Computed values

Task: estimate the r²SCAN+U result for CoRuO2(BO3) in P21/c.
Answer: density 5.50 g/cm³ and energy above competing phases 43 meV/atom

Task: estimate the DFT (r2SCAN) result for a CdCN₂(112̄0) slab in R3̄m.
Answer: surface energy 0.6 J/m2